Relaxed structures from a DFT study of a free-standing 1.14 nm diameter [110] nanowire of PtAl2 (Fm-3m); 25 atoms per repeat

They can include metastable forms, forms that only their symmetry keeps from distorting, and reference structures, such as a clean host or a free molecule. Many lattices were held, and may come from another functional.

A wire (16 Al and 9 Pt atoms), relaxed in PBEsol:
25
Lattice="4.172 0 0 0 22.8 0 0 -11.4 19.7454" pbc="T F F"
Al 2.086 6.853 5.81
Al 0 3.284 5.882
Pt 0 0.94 6.507
Pt 2.086 4.437 6.512
Pt 0 8.066 6.526
Al 2.086 1.989 7.249
Al 0 5.701 7.325
Al 2.086 9.146 7.431
Al 0 1.132 8.925
Al 2.086 4.49 9.017
Al 0 8.101 9.023
Pt 2.086 2.111 9.802
Pt 0 5.7 9.873
Pt 2.086 9.289 9.944
Al 0 3.299 10.723
Al 2.086 6.91 10.728
Al 0 10.268 10.82
Al 2.086 2.254 12.314
Al 0 5.699 12.42
Al 2.086 9.411 12.497
Pt 0 3.334 13.219
Pt 2.086 6.963 13.233
Pt 0 10.46 13.239
Al 2.086 4.547 13.936
Al 0 8.116 13.864

A wire (16 Al and 9 Pt atoms), relaxed in r2SCAN:
25
Lattice="4.172 0 0 0 22.8 0 0 -11.4 19.7454" pbc="T F F"
Al 2.086 6.842 5.823
Al 0 3.274 5.899
Pt 0 0.922 6.493
Pt 2.086 4.426 6.514
Pt 0 8.061 6.534
Al 2.086 1.975 7.237
Al 0 5.695 7.317
Al 2.086 9.136 7.448
Al 0 1.147 8.908
Al 2.086 4.494 9.018
Al 0 8.11 9.026
Pt 2.086 2.111 9.789
Pt 0 5.7 9.873
Pt 2.086 9.289 9.956
Al 0 3.29 10.719
Al 2.086 6.906 10.727
Al 0 10.253 10.837
Al 2.086 2.264 12.297
Al 0 5.705 12.429
Al 2.086 9.425 12.509
Pt 0 3.339 13.211
Pt 2.086 6.974 13.231
Pt 0 10.478 13.253
Al 0 8.126 13.847
Al 2.086 4.558 13.922
